Calculated properties

| Formula | Space group | System | Method | Remark | Result |
|---|---|---|---|---|---|
| CrCaO3 | - | (001) slab, approx. thickness 8 Å, Se instead of the outermost O | MVS | - | electron work function 5.60 eV |
| AgInSn3 | C2/m | - | PBEsol | - | lowest optical-branch frequency at the BZ center (negative for an imaginary mode) 33.70 1/cm |
| tetragonal NbTi2Ge2 | No. 127 | neutral Nb-site vacancy (VNb), 40-atom supercell | HISS | - | electronic density of states near the Fermi level (within about 0.4 eV) 0.402 states/eV per atom |
| tetragonal Ta2Ti | No. 139 | Hf atom occupying a Ta lattice site (HfTa), 1 of 18 replaced | r2SCAN+SOC | - | electronic density of states near the Fermi level (within about 0.4 eV) 1.488 states/eV per atom |
| tetragonal SrB2C2(101) | No. 140 | film thickness 8.9 Å | LAK | doubtful: it includes the strain energy of another functional's geometry | surface energy σ 1.21 J m-2 |
| triclinic Pt3Hf2Se5Te5 | No. 1 | neutral Li interstitial defect (Li_i), 30-atom supercell | rVV10 | - | electronic density of states near the Fermi level (within about 0.4 eV) 0.374 states/eV per atom |
| orthorhombic GaIn5P5As | No. 25 | neutral P-site vacancy (VP) (site 1 of 5), 24-atom cell, chemical potentials of the pure elements | PBEsol | - | E_f 2.24 eV |
| tetragonal ordered Zr0.8Ti0.2N(110) | No. 87 | film thickness 20.1 Å | LDA | - | calculated bandgap 0.00 eV |
| orthorhombic YGe3(100) | No. 63 | film thickness 8.0 Å | HSE06 | - | electron work function 4.32 eV |
| monoclinic Si2C3 | No. 8 | neutral Si-site vacancy (VSi) (site 4 of 4), 50-atom supercell, Si-rich conditions | revTPSS | doubtful: it includes the strain energy of another functional's geometry | E_f 4.87 eV |
| monoclinic FeSeS(010) | No. 14 | film thickness 8.3 Å | HSE06 | - | calculated lowest direct bandgap 2.037 eV |
| monoclinic Ca2GeS4 | No. 4 | N atom occupying a S lattice site (NS) (site 3 of 4), 1 of 16 replaced | r2SCAN+D3(BJ) | - | M_tot per cell 1 μ_B; largest atomic spin magnetic moment 0.625 μ_B |
| stannite-type HgCu2GeS4 | - | Au atom occupying a Hg lattice site (AuHg), 1 of 4 replaced | r2SCAN | - | lattice parameter a 5.491 Å; mean distance between the dopant and its 4 nearest neighbours 2.486 Å; relative variation of the volume per atom -0.904 % |
| triclinic IrScLu5O12 | No. 1 | - | mBEEF | doubtful: it includes the strain energy of another functional's geometry | formation energy -3.18 eV atom⁻¹ |
| tetragonal Ru2SrSiP(100) | No. 107 | film thickness 8.2 Å | HSEsol | - | electronic density of states near the Fermi level (within about 0.2 eV) 0.406 states/eV per atom |
| monoclinic Bi2ScS4Br | No. 12 | neutral Bi-site vacancy (VBi), 48-atom supercell | LDA | - | M_tot per cell 1.004 μ_B |
| orthorhombic PdK2F3Br | No. 38 | - | r2SCAN | doubtful | hole effective mass (harmonic mean over directions) 1.612 mₑ |
| MnNi3Ga | C2/c | - | HSE06 | doubtful: it includes the strain energy of another functional's geometry | formation energy -0.29 eV atom⁻¹ |
| BaAgSn | P4/nmm | neutral Ba vacancy, 24-atom cell, from the pure elements | TPSS | doubtful: it includes the strain energy of another functional's geometry | E_f 2.82 eV |
| monoclinic Ga4Ag2La3(010) | No. 12 | film thickness 9.2 Å | PBEsol | - | surface energy σ 1.23 J m-2 |
| L12 Co3V | - | Pd atom occupying a vanadium lattice site (Pd_V), 1 of 8 replaced | HSE06 | - | electronic density of states near the Fermi level (within about 0.4 eV) 0.439 states/eV per atom |
| K2Mg2Si2O7 | P-31m | (10-10) surface, 4.4 Å film | r2SCAN | - | surface energy σ 0.96 J m-2 |
| tetragonal Ag2Pd9Sc | No. 123 | Au atom occupying an Ag lattice site (AuAg), 1 of 8 replaced | PBEsol | - | electronic density of states near the Fermi level (within about 0.4 eV) 0.876 states/eV per atom |
| MnAuAg | I4mm | (100) surface, 6.6 Å film | HSE06 | - | calculated bandgap 0.00 eV |